* AlIn₄AuTe₈ (No. 111), in the AgIn₄AlTe₈ lattice: hybrid DFT (HSE06) calculated E_gap 1.0 eV
* RuLiF₆ (No. 149): r²SCAN+D3(BJ) magnetic moment per atom 0.4 μB per atom